Computed values

With a mean-field microkinetic model on RPBE//rev-vdW-DF2 (worse than guessing on published processes), we obtain for thermal ALD of W on the W(110) surface from alternating pulses of W(CO)6 and 1,3-cyclohexadiene (CHD) (doses: 10 Pa for 2 s then 100 Pa for 10 s, with 5 s purges, chd: 1,3-cyclohexadiene) (remark: this model missed its lab check; the model has no sink for the precursor's carbon, so any that stays limits growth; no growth of W, with solid C favoured; that may be false, as this functional puts deposition too far uphill) a net GPC (W, 200 °C) of 0.00 atoms/nm².